Simulation summary

| Formula | Symmetry | Method | K0 [GPa] |
|---|---|---|---|
| orthorhombic W₂Mo | Fmmm | r²SCAN | 304 |
| orthorhombic HfReMn | Amm2 | r²SCAN | 178 |